The (010) surface of RbF (space group Cmcm) was studied in DFT (r2SCAN), where its surface formation energy equals 0.25 J/m². Within r2SCAN+rVV10, the (010) surface plane of Cu₂AgAsS₄ (space group No. 31) is found to have a surface formation energy of 0.37 J/m². The (111) surface plane of C15 Ni₂Ca was studied in DFT (r2SCAN), where its surface formation energy equals 1.18 J/m². Within r2SCAN+rVV10, the (001) surface of Ba3Mn2As2Te2 (space group I4/mmm) is found to have a surface formation energy of 0.73 J/m².